| formula | method | ωp,mid/ωp,max (principal values) | solar absorptivity of a planar surface [%] | visible light transmittance of a film 10 nm thick [%] | plasmonic quality factor −ε1/ε2 at 633 nm | reflectance at 633 nm [%] | 633 nm reflectivity contrast between light polarizations [points] |
|---|---|---|---|---|---|---|---|
| Ti₂InN MAX phase | r²SCAN | 1 | 46 | 21 | 0.00 | 53 | 6 |